DFT results

Task: estimate the DFT (r2SCAN) result for RbNaBa$_{2}$P$_{2}$ (space group P$\bar{4}$m2, no. 115).
Answer: elastic Debye temperature 172.4 K

Q: What does DFT (PBEsol) give for KH$_{2}$PO$_{3}$Se (space group Cm, no. 8)?
A: The elastic Debye temperature is 305.8 K and the hole mass (harmonic mean over directions) is 4.064 m_e.

Q: What does DFT (r2SCAN) give for HfRu$_{2}$Cu (space group P4/mmm, no. 123)?
A: The elastic Debye temperature is 362.4 K.

Q: What does N12 give for Y3CuSe6 (space group P-1)?
A: The elastic Debye temperature is 218.8 K.